Computed values

RhPt6Cu2 (space group P42/mnm)
functional: DFT (r2SCAN)
number of 4d electrons per rhodium atom in filled states: 8.2
band center ε_4d − E_F of occupied Rh states: -2.66 eV
number of 5d electrons per platinum atom in filled states: 8.9
band center ε_5d − E_F of occupied Pt states: -3.48 eV
number of 3d electrons per copper atom in filled states: 9.7
band center ε_3d − E_F of occupied Cu states: -2.34 eV

κ-phase Hf9W4Co
functional: DFT (r2SCAN)
Hf 5d contribution to N(E_F) in states per eV per Hf atom: 0.74
W 5d contribution to N(E_F) in states per eV per W atom: 0.78
Co 3d contribution to N(E_F) in states per eV per Co atom: 0.64

triclinic C13H9AlBCl6N (space group P-1)
functional: r2SCAN+rVV10 shifted to the HSE06 gap
refractive index extrapolated to infinite wavelength: 1.84
electronic part of the relative permittivity (ε_el): 3.40
optical constant n at 589 nm: 1.96
double refraction at long wavelengths: 0.453
double refraction for 589 nm light: 0.605
energy at which direct absorption first reaches 1 per micrometre: 2.56 eV

orthorhombic U3Ni4Si4 (space group Immm)
functional: DFT (r2SCAN)
average QTAIM charge of U: 1.54 e
average QTAIM charge of Ni: -0.74 e
average QTAIM charge of Si: -0.41 e